First-principles data

We ran r2SCAN on the (010) face of yttrium aluminum nitride (YAl$_{2}$N$_{3}$) (space group Cmc2$_{1}$) and found that its surface energy γ is 1.79 J m-2.